Calculated properties

tetragonal TiTaIr2 (P4/mmm, #123), neutral V_Ti, 32 atoms/cell / DFT-HSE06 / N(E) within ~0.4 eV of EF 0.386 states/eV per atom
Ti2NiPd5 (I4/mmm) / RPA@r2SCAN / energy relative to the composition-weighted average of TiPd3 and TiNi3 in their Pm-3m forms 11.09 meV per atom
orthorhombic Ba3Mg2Cd2Au4 (Imm2, #44) / v2-sregTM / theoretical bandgap energy 0.0 eV
orthorhombic Ti6Ir5 (010) (Cmmm, #65), 6.3-Å-thick slab / DFT-HSE06 / theoretical bandgap energy 0.0 eV